Computed values

Q: What does r2SCAN give for a trivalent silicon defect bonded to three Si atoms near the interface of HfO2/SiO2 on Si(001) (0.4 Å into the Si from interface 1, the upper (001) face of Si against SiO2, total charge +1, reaction: Si-H + H on an anion → bare Si + H2) (remark: one path at one site in one model; the same calculation in HSE06 missed its lab check)?
A: The ΔETS relative to a lone neutral dangling bond, H2 gas and a hole at Ev of Si is 0.99 eV.

Q: What does HISS give for a Si dangling bond back-bonded to three Si atoms near the Si2N2O/Si(001) interface (1.0 Å into the Si from interface 2, total charge +1, reaction: Si-H + H in a bond of the channel → bare Si + H2) (remark: one path at one site in one model; the H2 is bound to the site; the same calculation in HSE06 missed its lab check)?
A: The ΔETS relative to a lone neutral dangling bond, H2 gas and a hole at Ev of Si is 0.36 eV and the final-state energy EFS measured from the separated neutral dangling bond, gas-phase H2 and hole at the top of the Si valence band is 0.00 eV.

Task: estimate the r2SCAN result for a Si dangling bond (backed by two O and one Si) near the interface of SiO2 on Si(001) (model 2) (0.9 Å into the amorphous SiO2 from interface 1, total charge +1, reaction: Si-H + H on an anion → bare Si + H2) (remark: one path at one site in one model; the bonds that change differ from those named; the same calculation in HSE06 missed its lab check).
Answer: ΔETS relative to a lone neutral dangling bond, H2 gas and a hole at Ev of Si 0.07 eV

Task: estimate the HISS result for a Si dangling bond back-bonded to three Si atoms near the Al2O3/Si(001) interface (0.9 Å into the Si from interface 1, the upper (001) face of Si against Al2O3, total charge +1, reaction: Si-H + H on an anion → bare Si + H2) (remark: one path at one site in one model; a doubtful saddle; no saddle lies above both ends; the same calculation in HSE06 missed its lab check).
Answer: ΔETS relative to a lone neutral dangling bond, H2 gas and a hole at Ev of Si 0.13 eV

Task: estimate the r2SCAN result for dangling bond on a silicon atom with two Si and one O nearest neighbors, in the vicinity of the HfO2/Si(001) interface (0.4 Å into the Si from interface 1, the upper (001) face of Si against HfO2, total charge +1, reaction: Si-H + H on an anion → bare Si + H2) (remark: one path at one site in one model; a doubtful saddle; no saddle lies above both ends; more than one step, with one saddle converged; the same calculation in HSE06 missed its lab check).
Answer: ΔETS relative to a lone neutral dangling bond, H2 gas and a hole at Ev of Si 0.07 eV